Calculations on KPtF6 (R-3m) with r2SCAN+D3(BJ)+SOC (remark: doubtful: the average over energy may be far from the value at the Fermi level itself, and can even change the other way) yield a density of states within about 0.2 eV of the Fermi energy of 0.700 states/eV per atom.